Computed values

r²SCAN+rVV10 run on TlTaO4 (#109) finished: net magnetization = 0.0 μB/atom
r²SCAN+rVV10 run on KInBr2 (#62) finished: net magnetization = 0.0 μB/atom
PBE run on Ba3CaSe4 (P-3m1) finished: net magnetization = 0.0 μB/atom
r²SCAN+rVV10 run on NaAgPdF6 (#149) finished: net magnetization = 0.0 μB/atom
r²SCAN+rVV10 run on CrSbTe (#14) finished: net magnetization = 1.0 μB/atom
r²SCAN run on TiGeO3 (#148) finished: net magnetization = 0.0 μB/atom
r²SCAN run on Sr2Cu2O5 (#123) finished: net magnetization = 0.0 μB/atom
r²SCAN+rVV10 run on Na3InCl6 (#163) finished: net magnetization = 0.0 μB/atom